Computed values

Crystal, Case, Theory, Remark, Result
amorphous SiO2 with 4.1 OH per nm², "band of the symmetric Si-O stretch of O bonded to C and Si (mixed with the symmetric Si-O stretch of O bonded to two Si; one mode per cell) at the reacting site after the step O-H* + SiPh(OMe)3 → O-SiPh(OMe)2* + MeOH, 1.5 nm² cell", DFT-PBEsol, "one small patch, and a learned potential made the glass; the product may have lower forms", mean bond distance of the stretching bonds 1.660 Å
(0001)-oriented β-Si3N4 with 6.0 NH2 and 6.0 NH surface species per nm², "band of the antisymmetric Si-N stretch of N bonded to Hf and three Si (mixed with the skeletal bend at Si bonded to four N; the higher in wavenumber of 2 such; 4 modes per cell) at the reacting site after the step N-Hf(NH2)(NMe2)2* + NH3 → N-Hf(NH2)2(NMe2)* + HNMe2 (earlier: Hf(NMe2)4 binds at N-H and loses NMe2 as HNMe2, then NH3 replaces the grafted group's NMe2 with NH2, releasing HNMe2), cell area 1.5 nm²", r²SCAN+rVV10, the product may have lower forms, mean bond distance of the stretching bonds 1.747 Å; Cartesian interatomic force constant along the bond 15.2 eV/Å²; share of the assigned vibration in the band 38 %
amorphous InGaZnO4 with 6.9 OH per nm², "band of the C-C stretch of CH3 bonded to C (one mode per cell) at the reacting site after the step O-H* + ZnEt2 → O-ZnEt* + C2H6, 1.2 nm² cell", r²SCAN+rVV10, "one small patch, and a learned potential made the glass; the product may have lower forms", mean bond distance of the stretching bonds 1.531 Å
clean Si(001)-(2×1) surface, "band of the Si-C stretch of CH3 bonded to Si (one mode per cell) at the reacting site after the step SiH3CH3(g) → SiH2CH3* + H* (at the two atoms of one dimer (bare Si and bare Si)), cell area 2.4 nm²", rev-vdW-DF2, the product may have lower forms, mean bond distance of the stretching bonds 1.882 Å
"H2S/zb-ZnS(110) (one molecule per top-layer Zn, 1/3 dissociated into SH and H)", "band of the less bonded S-H stretch of hydrogen-bonded SH2 bonded to Zn (one mode per cell), cell area 1.2 nm²", rev-vdW-DF2, -, mean bond distance of the stretching bonds 1.378 Å
"Ru(0001) with 0.25 ML of O in hcp hollows, (2×2)", "band of the Mo-Cl stretch of Cl bonded to Mo and Ru (one mode per cell) at the reacting site after the step MoO2Cl2 → MoO2Cl* + Cl*, cell area 1.0 nm²", rev-vdW-DF2, the product may have lower forms, mean bond distance of the stretching bonds 2.385 Å